Computed values

* amorphous InGaZnO₄ with a low mass density of 4.75 g cm⁻³, In atom (with a share of the trapped electrons; neighbours O at 2.16, 2.34 and 2.46 Å; nearest metal Zn at 2.99 Å; 2.49 Å from the defect) at interstitial H (charge -1; as a hydroxyl; nearest metals Ga at 2.4 Å, In at 2.5 Å, In at 2.6 Å, In at 2.8 Å and Ga at 3.0 Å): r²SCAN (remark: not checked against measurements; a learned potential made the glass; it may ionize in a larger cell; metals trap two of the electrons, and in HSE06 such forms are almost never as stable as charge +1; without the cell's charged background, about 0.2 eV higher per unit of positive charge; with the core hole its sign may differ) initial-state In 1s binding-energy shift (relative to its element's mean in the defect-free film) -0.42 eV, initial-state In 1s binding-energy shift (relative to the same atom without the defect) -0.61 eV